Computed values

Within DFT (r2SCAN), V substituting for Sn in CdSnTe3 in R3m (1 in 7) is found to have a density of states within about 0.4 eV of the Fermi level of 0.538 states/eV per atom, a spin polarisation near the Fermi level of -0.69 %, a net spin moment of the cell of 2.171 μB and a largest spin moment on one atom of 1.974 μB.
Within RPBE, SnHgNb₆ in Pm3̄ (remark: doubtful) is found to have a density of states within about 0.4 eV of the Fermi level of 1.298 states/eV per atom.
Oxygen at the nitrogen position (O_N) (site 2 of 2) in Hf₃La₂CN₄ in R3̄m (8.33% O-doped) was studied in DFT-PBE, where its density of states within about 0.4 eV of the Fermi level equals 0.240 states/eV per atom.
Al₄Ag₂MoTi in P4/mmm was studied in DFT-PBEsol, where its density of states within about 0.4 eV of the Fermi level equals 0.653 states/eV per atom, its spin polarisation near the Fermi level equals 12.69 % and its largest spin moment on one atom equals 0.798 μB.
Within DFT (r2SCAN), a neutral Si-on-Nb antisite in NbSiC2 in P63mc (32-atom cell) is found to have a density of states within about 0.4 eV of the Fermi level of 0.348 states/eV per atom.
Within DFT-PBE, ReMo₂TiS₈ in Pmm2 is found to have a density of states within about 0.4 eV of the Fermi level of 0.445 states/eV per atom.
Si₁₁C in Cm was studied in DFT-PBEsol, where its density of states within about 0.4 eV of the Fermi level equals 0.093 states/eV per atom.
FeCo in R3̄m was studied in revPBE, where its density of states within about 0.4 eV of the Fermi level equals 1.220 states/eV per atom, its spin polarisation near the Fermi level equals -41.09 % and its largest spin moment on one atom equals 2.410 μB. In experiments on FeCo (ordered CsCl type, Pm-3m), the ordered moment is 3.05 μB (for Fe, approximate).
A neutral Ge vacancy (site 1 of 2) in GeSi2C2Sn in P3m1 (48-atom cell) was studied in DFT (r2SCAN), where its density of states within about 0.4 eV of the Fermi level equals 0.089 states/eV per atom.
Within DFT (LDA), Au in Fm-3m is found to have a density of states within about 0.4 eV of the Fermi level of 0.291 states/eV per atom.
Within DFT (r2SCAN), a neutral H interstitial in BaAlGe in P-6m2 (24-atom cell) is found to have a density of states within about 0.4 eV of the Fermi level of 0.393 states/eV per atom.
Within DFT (r2SCAN), SnGe in Fmmm (with +3% equibiaxial strain applied parallel to (001)) is found to have a density of states within about 0.4 eV of the Fermi level of 0.416 states/eV per atom.